r²SCAN gives SiGe (F-43m) with N on 0.926% of the Si sites (2.2×10²⁰ cm⁻³) (ordered alloy, periodic array of neutral dopants, at the undoped r2SCAN lattice, no spin-orbit coupling) (remark: not checked against measurements) a shift of the valence band edge on doping (aligned at the host's cores) of -0.017 eV, a spectral weight kept by the valence band edge of 97 %, a share of the valence band edge on N of 0.6 %, a spin splitting of the valence band edge (minority minus majority) of 0.002 eV, a shift of the conduction band edge on doping (aligned at the host's cores) of 0.017 eV and a spectral weight kept by the conduction band edge of 93 %.
r²SCAN predicts that Hf-doped InGaZnO4 (R3m, 6.25% of In sites, 7.7×10²⁰ cm⁻³) (crystal with Ga and Zn in separate layers, periodic array of neutral dopants, at the undoped r2SCAN lattice, site symmetry 3m, no spin-orbit coupling) (remark: not checked against measurements; another form is close in energy, and other methods may prefer it) has a shift of the valence band edge on doping (aligned at the host's cores) of 0.004 eV, a spectral weight kept by the valence band edge of 99 %, a share of the valence band edge on Hf of 0.0 %, a shift of the conduction band edge on doping (aligned at the host's cores) of 0.025 eV, a spectral weight kept by the conduction band edge of 99 % and a share of the conduction band edge on Hf of 0.7 %.
LAK on r²SCAN geometries predicts that InP:Cd (F-43m, [Cd] = 1.2×10²¹ cm⁻³, 6.25% of the In sublattice) (periodically repeated neutral impurity, at the pure host's r2SCAN+rVV10 lattice constants, SOC not included) (remark: not checked against measurements) has a shift of the valence band edge on doping (aligned at the host's cores) of 0.134 eV, a spectral weight kept by the valence band edge of 96 %, a share of the valence band edge on Cd of 3.7 %, a shift of the conduction band edge on doping (aligned at the host's cores) of 0.111 eV, a spectral weight kept by the conduction band edge of 98 % and a share of the conduction band edge on Cd of 1.6 %.
HSE06 on r²SCAN geometries predicts that Al-substituted In2O3 (Ia-3, 3.12% of In atoms replaced, dopant density 9.5×10²⁰ cm⁻³) (neutral impurity under periodic boundary conditions, site surrounded by 6 O, site-symmetry group -3, cell held at the undoped r2SCAN lattice, without spin-orbit coupling) (remark: not checked against measurements; another form is close in energy, and other methods may prefer it) has a shift of the valence band edge on doping (aligned at the host's cores) of 0.027 eV, a spectral weight kept by the valence band edge of 93 %, a share of the valence band edge on Al of 0.1 %, a shift of the conduction band edge on doping (aligned at the host's cores) of 0.020 eV, a spectral weight kept by the conduction band edge of 100 % and a share of the conduction band edge on Al of 0.8 %.
LAK on r²SCAN geometries predicts that 3C-SiC (space group F-43m) doped with 1.8×10²¹ cm⁻³ P occupying 3.7% of the Si sites (non-SOC calculation, ordered array of neutral impurities, host at its undoped r2SCAN lattice constants) (remark: not checked against measurements) has a shift of the valence band edge on doping (aligned at the host's cores) of -0.056 eV, a spectral weight kept by the valence band edge of 98 %, a share of the valence band edge on P of 0.7 %, a shift of the conduction band edge on doping (aligned at the host's cores) of -0.123 eV, a spectral weight kept by the conduction band edge of 99 % and a share of the conduction band edge on P of 6.1 %.
LAK on r²SCAN geometries predicts that the P63mc phase of ZnO incorporating 2.6×10²¹ Lu atoms per cm³ in place of 6.25% of its Zn atoms (non-SOC calculation, ordered array of neutral impurities, host at its undoped r2SCAN lattice constants) (remark: not checked against measurements) has a shift of the valence band edge on doping (aligned at the host's cores) of -0.008 eV, a spectral weight kept by the valence band edge of 77 %, a share of the valence band edge on Lu of 0.1 %, a shift of the conduction band edge on doping (aligned at the host's cores) of -0.006 eV, a spectral weight kept by the conduction band edge of 98 % and a share of the conduction band edge on Lu of 4.3 %.
LAK on r²SCAN geometries gives SnO2 (P42/mnm) with Ge on 2.08% of the Sn sites (5.7×10²⁰ cm⁻³) (periodic array of neutral dopants, at the undoped r2SCAN lattice, no spin-orbit coupling) (remark: not checked against measurements) a shift of the valence band edge on doping (aligned at the host's cores) of 0.030 eV, a spectral weight kept by the valence band edge of 98 %, a share of the valence band edge on Ge of 0.0 %, a shift of the conduction band edge on doping (aligned at the host's cores) of -0.043 eV, a spectral weight kept by the conduction band edge of 100 % and a share of the conduction band edge on Ge of 1.5 %.
LAK on r²SCAN geometries predicts that InGaZnO4 (R3m) with Sb on 11.1% of the Ga sites (1.4×10²¹ cm⁻³) (crystal with Ga and Zn in separate layers, periodic array of neutral dopants, at the undoped r2SCAN lattice, no spin-orbit coupling) (remark: not checked against measurements) has a shift of the valence band edge on doping (aligned at the host's cores) of 0.001 eV, a spectral weight kept by the valence band edge of 97 % and a share of the valence band edge on Sb of 0.1 %.
r²SCAN predicts that InGaZnO4 (R3m) with Tl on 6.25% of the In sites (7.7×10²⁰ cm⁻³) (crystal with Ga and Zn in separate layers, periodic array of neutral dopants, at the undoped r2SCAN lattice, no spin-orbit coupling) (remark: not checked against measurements) has a shift of the valence band edge on doping (aligned at the host's cores) of 0.003 eV, a spectral weight kept by the valence band edge of 100 %, a share of the valence band edge on Tl of 0.1 %, a shift of the conduction band edge on doping (aligned at the host's cores) of -0.070 eV, a spectral weight kept by the conduction band edge of 98 % and a share of the conduction band edge on Tl of 4.6 %.
LAK on r²SCAN geometries gives the P63mc phase of ZnO incorporating 1.2×10²¹ Mg atoms per cm³ in place of 2.78% of its Zn atoms (non-SOC calculation, ordered array of neutral impurities, host at its undoped r2SCAN lattice constants) (remark: not checked against measurements) a shift of the valence band edge on doping (aligned at the host's cores) of -0.026 eV, a spectral weight kept by the valence band edge of 97 %, a share of the valence band edge on Mg of 0.0 %, a shift of the conduction band edge on doping (aligned at the host's cores) of 0.037 eV, a spectral weight kept by the conduction band edge of 100 % and a share of the conduction band edge on Mg of 0.6 %.
r²SCAN gives Sn-substituted Si3Ge (P-4m2, 2.08% of Si atoms replaced, dopant density 7.5×10²⁰ cm⁻³) (ordered alloy, periodic array of neutral dopants, site beside 2 Si and 2 Ge, at the undoped r2SCAN lattice, site symmetry mm2, no spin-orbit coupling) (remark: not checked against measurements; another form is close in energy, and other methods may prefer it) a shift of the valence band edge on doping (aligned at the host's cores) of 0.027 eV, a spectral weight kept by the valence band edge of 98 %, a share of the valence band edge on Sn of 3.3 %, a shift of the conduction band edge on doping (aligned at the host's cores) of 0.003 eV, a spectral weight kept by the conduction band edge of 98 % and a share of the conduction band edge on Sn of 1.7 %.
r²SCAN predicts that GaAs:C (F-43m, [C] = 1.4×10²¹ cm⁻³, 6.25% of the As sublattice) (non-SOC calculation, ordered array of neutral impurities, host at its undoped r2SCAN lattice constants) (remark: not checked against measurements) has a shift of the valence band edge on doping (aligned at the host's cores) of 0.047 eV, a spectral weight kept by the valence band edge of 96 %, a share of the valence band edge on C of 3.6 %, a shift of the conduction band edge on doping (aligned at the host's cores) of -0.185 eV, a spectral weight kept by the conduction band edge of 93 % and a share of the conduction band edge on C of 4.8 %.
r²SCAN gives InAs (F-43m) with Se on 1.56% of the As sites (2.8×10²⁰ cm⁻³) (periodic array of neutral dopants, at the undoped r2SCAN+rVV10 lattice, no spin-orbit coupling) (remark: not checked against measurements) a shift of the valence band edge on doping (aligned at the host's cores) of -0.030 eV, a spectral weight kept by the valence band edge of 98 %, a share of the valence band edge on Se of 0.6 %, a shift of the conduction band edge on doping (aligned at the host's cores) of -0.040 eV, a spectral weight kept by the conduction band edge of 99 % and a share of the conduction band edge on Se of 0.6 %.
LAK on r²SCAN geometries predicts that Si (Fd-3m) doped with 0.781 at.% substitutional Bi (3.9×10²⁰ cm⁻³) (non-SOC calculation, ordered array of neutral impurities, host at its undoped r2SCAN lattice constants) (remark: not checked against measurements) has a shift of the valence band edge on doping (aligned at the host's cores) of -0.011 eV, a spectral weight kept by the valence band edge of 99 %, a share of the valence band edge on Bi of 1.6 %, a shift of the conduction band edge on doping (aligned at the host's cores) of -0.051 eV, a spectral weight kept by the conduction band edge of 92 % and a share of the conduction band edge on Bi of 4.2 %.
LAK on r²SCAN geometries gives 3C-SiC (F-43m) with Ga on 0.926% of the Si sites (4.5×10²⁰ cm⁻³) (periodic array of neutral dopants, at the undoped r2SCAN lattice, no spin-orbit coupling) (remark: not checked against measurements) a shift of the valence band edge on doping (aligned at the host's cores) of 0.078 eV, a spectral weight kept by the valence band edge of 82 %, a share of the valence band edge on Ga of 3.5 %, a shift of the conduction band edge on doping (aligned at the host's cores) of 0.031 eV, a spectral weight kept by the conduction band edge of 99 % and a share of the conduction band edge on Ga of 0.5 %.
LAK on r²SCAN geometries gives Zr-doped InGaZnO4 (R3m, 6.25% of In sites, 7.7×10²⁰ cm⁻³) (crystalline, Ga and Zn in distinct layers, ordered neutral dopants, lattice constants fixed at pristine r2SCAN values, SOC neglected) (remark: not checked against measurements) a shift of the valence band edge on doping (aligned at the host's cores) of -0.001 eV, a spectral weight kept by the valence band edge of 98 %, a share of the valence band edge on Zr of 0.0 %, a shift of the conduction band edge on doping (aligned at the host's cores) of 0.043 eV, a spectral weight kept by the conduction band edge of 98 % and a share of the conduction band edge on Zr of 0.4 %.
TASK on r²SCAN geometries gives Ge (Fd-3m) with As on 0.463% of the Ge sites (2.0×10²⁰ cm⁻³) (periodic array of neutral dopants, at the undoped r2SCAN lattice, no spin-orbit coupling, conduction band edge taken at L) (remark: not checked against measurements) a shift of the valence band edge on doping (aligned at the host's cores) of -0.021 eV, a spectral weight kept by the valence band edge of 100 %, a share of the valence band edge on As of 0.3 %, a shift of the conduction band edge on doping (aligned at the host's cores) of -0.040 eV, a spectral weight kept by the conduction band edge of 98 % and a share of the conduction band edge on As of 1.2 %.
r²SCAN predicts that Si (Fd-3m) doped with 0.463 at.% substitutional As (2.3×10²⁰ cm⁻³) (non-SOC calculation, ordered array of neutral impurities, host at its undoped r2SCAN lattice constants) (remark: not checked against measurements) has a shift of the valence band edge on doping (aligned at the host's cores) of -0.015 eV, a spectral weight kept by the valence band edge of 99 %, a share of the valence band edge on As of 0.4 %, a shift of the conduction band edge on doping (aligned at the host's cores) of -0.025 eV, a spectral weight kept by the conduction band edge of 98 % and a share of the conduction band edge on As of 1.4 %.
TASK on r²SCAN geometries predicts that Si-doped SnO2 (P42/mnm, 3.12% of Sn sites substituted, 8.6×10²⁰ cm⁻³) (non-SOC calculation, ordered array of neutral impurities, host at its undoped r2SCAN lattice constants) (remark: not checked against measurements) has a shift of the valence band edge on doping (aligned at the host's cores) of 0.135 eV, a spectral weight kept by the valence band edge of 80 %, a share of the valence band edge on Si of 0.0 %, a shift of the conduction band edge on doping (aligned at the host's cores) of -0.034 eV, a spectral weight kept by the conduction band edge of 100 % and a share of the conduction band edge on Si of 0.9 %.
HSE06 on r²SCAN geometries gives 3C-SiC (space group F-43m) doped with 1.8×10²¹ cm⁻³ Ga occupying 3.7% of the Si sites (non-SOC calculation, ordered array of neutral impurities, host at its undoped r2SCAN lattice constants) (remark: not checked against measurements) a shift of the valence band edge on doping (aligned at the host's cores) of 0.268 eV, a spectral weight kept by the valence band edge of 73 %, a share of the valence band edge on Ga of 7.4 %, a spin splitting of the valence band edge (minority minus majority) of 0.089 eV, a shift of the conduction band edge on doping (aligned at the host's cores) of 0.116 eV and a spectral weight kept by the conduction band edge of 98 %.
LAK on r²SCAN geometries gives heavily doped SiGe (F-43m) with 3.7% substitution of Ge by Al ([Al] = 8.7×10²⁰ cm⁻³) (neutral dopants arranged periodically in an ordered alloy, fixed undoped r2SCAN cell, without spin-orbit interaction) (remark: not checked against measurements) a shift of the valence band edge on doping (aligned at the host's cores) of 0.128 eV, a spectral weight kept by the valence band edge of 94 %, a share of the valence band edge on Al of 3.1 %, a shift of the conduction band edge on doping (aligned at the host's cores) of 0.063 eV, a spectral weight kept by the conduction band edge of 99 % and a share of the conduction band edge on Al of 1.0 %.
LAK on r²SCAN geometries gives In-substituted Si3Ge (P-4m2, 0.694% of Si atoms replaced, dopant density 2.5×10²⁰ cm⁻³) (ordered alloy, periodic array of neutral dopants, site beside 2 Si and 2 Ge, at the undoped r2SCAN lattice, site symmetry mm2, no spin-orbit coupling) (remark: not checked against measurements; another form is close in energy, and other methods may prefer it) a shift of the valence band edge on doping (aligned at the host's cores) of 0.114 eV, a spectral weight kept by the valence band edge of 75 %, a share of the valence band edge on In of 5.9 %, a shift of the conduction band edge on doping (aligned at the host's cores) of 0.016 eV, a spectral weight kept by the conduction band edge of 99 % and a share of the conduction band edge on In of 0.4 %.
TASK on r²SCAN geometries gives Si (Fd-3m) doped with 0.781 at.% substitutional Sn (3.9×10²⁰ cm⁻³) (non-SOC calculation, ordered array of neutral impurities, host at its undoped r2SCAN lattice constants) (remark: not checked against measurements) a shift of the valence band edge on doping (aligned at the host's cores) of 0.022 eV, a spectral weight kept by the valence band edge of 98 %, a share of the valence band edge on Sn of 2.6 %, a shift of the conduction band edge on doping (aligned at the host's cores) of 0.000 eV, a spectral weight kept by the conduction band edge of 99 % and a share of the conduction band edge on Sn of 1.0 %.
LAK on r²SCAN geometries predicts that 4H-SiC (P63mc) with B on 2.78% of the Si sites (1.3×10²¹ cm⁻³) (periodic array of neutral dopants, site beside 4 C (hexagonal), at the undoped r2SCAN lattice, site symmetry 3m, no spin-orbit coupling) (remark: not checked against measurements; another form is close in energy, and other methods may prefer it) has a shift of the valence band edge on doping (aligned at the host's cores) of 0.164 eV, a spectral weight kept by the valence band edge of 93 %, a share of the valence band edge on B of 1.8 %, a shift of the conduction band edge on doping (aligned at the host's cores) of 0.111 eV, a spectral weight kept by the conduction band edge of 99 % and a share of the conduction band edge on B of 0.3 %.